Calculated properties

With LAK on r²SCAN geometries, we obtain for a Ga atom (bonded to 4 O; 2.47 Å from the defect) at interstitial H (charge +1; as a hydroxyl; nearest metals In at 2.5 Å, Ga at 2.5 Å, Zn at 2.5 Å, In at 2.5 Å and In at 3.0 Å) in a-InGaZnO4 (remark: such values missed their lab check; a learned potential made the glass) a C_Q (e²qQ/h) of ⁷¹Ga of 27.3 MHz.

Calculations on a C atom (in C3H7Cl2HfO; bonded to H, O and 2 C) of the adsorbed product of the step O-HfCl3* + iPrOH → O-HfCl2(OiPr)* + HCl (earlier: HfCl4 binds at O-H and loses Cl as HCl) on (101) face of alpha-cristobalite SiO2 carrying 4.9 hydroxyls per square nanometre as single silanols (coverage 0.61 per nm²) with r²SCAN ΔSCF on r²SCAN+rVV10 geometries (remark: its lab check passed, but had no case like this; the product may have lower forms) yield a C 1s core-level binding energy (CLBE, from the surface's pre-adsorption vacuum level, aligned to one measured peak) of 291.96 eV.